SrWSiN₄ in P6₃ by r2SCAN -> calculated direct band gap 3.21 eV
Rb₂AuAs in Cmcm by HSE06 -> calculated direct band gap 1.56 eV
ZnPt₂S₃ in I4̄m2 by HSE06 -> calculated direct band gap 2.45 eV, calculated band gap in the presence of spin-orbit coupling 1.94 eV, mass density 8.00 g/cm3, energy above the convex hull of competing phases 61 meV atom⁻¹
Sr₂Br₃F₁₃ in P1̄ by PBE0 -> calculated direct band gap 6.12 eV, calculated band gap in the presence of spin-orbit coupling 6.10 eV, mass density 3.07 g/cm3, energy above the convex hull of competing phases 23 meV atom⁻¹
SnB2O5 in P21/c by HSE06 -> calculated direct band gap 3.92 eV, mass density 5.43 g/cm3, energy above the convex hull of competing phases 91 meV atom⁻¹
CsNaY3(O2)F9 in Amm2 by HSE06 -> calculated direct band gap 5.50 eV
RbLi₃Lu₂O₅ in Cmcm by HSE06 -> calculated direct band gap 5.58 eV, mass density 6.38 g/cm3, energy above the convex hull of competing phases 10 meV atom⁻¹
ordered Sn₀.₁₂₅Ge₀.₅Si₀.₃₇₅ in I4̄2m by HSE06 -> calculated direct band gap 1.08 eV, mass density 4.46 g/cm3, energy above the convex hull of competing phases 46 meV atom⁻¹
Si₃H₄ in P2₁/m by HSE06 -> calculated direct band gap 3.17 eV
Ti₂PoO₆ in Pnma by r²SCANh -> calculated direct band gap 3.74 eV, calculated band gap in the presence of spin-orbit coupling 3.31 eV, mass density 6.43 g/cm3, energy above the convex hull of competing phases 2 meV atom⁻¹
CdTiMoO₆ in P3 by r²SCANh -> calculated direct band gap 3.90 eV, calculated band gap in the presence of spin-orbit coupling 3.79 eV, mass density 5.40 g/cm3, energy above the convex hull of competing phases 57 meV atom⁻¹
K₁₀Zn₄Ge₄SeS₁₆ in R3m by HSE06 -> calculated direct band gap 3.20 eV, mass density 2.65 g/cm3
SiB₂O₅ in Pbam by HSE06 -> calculated direct band gap 8.38 eV
aluminum sulfide (Al₂S₃) in R3̄c by HSE06 -> calculated direct band gap 3.72 eV, mass density 2.91 g/cm3 [observed: density = 2.36 g/cm³ (γ); Al2S3 (α, P61): band gap = 4.1 eV (300 K)]
TlSbSe₂ in C2/c by HSE06 -> calculated direct band gap 1.39 eV, calculated band gap in the presence of spin-orbit coupling 0.94 eV [observed: TlSbSe2 (monoclinic, P21): band gap = 0.82 eV (single crystal)]
RbAlTe₂ in I4/mcm by HSE06 -> calculated direct band gap 2.72 eV